crystal	space group	theory	ΔE<sub>f</sub> [eV/atom]
Rb<sub>4</sub>ZnH<sub>6</sub>	Cm	r2SCAN	-0.2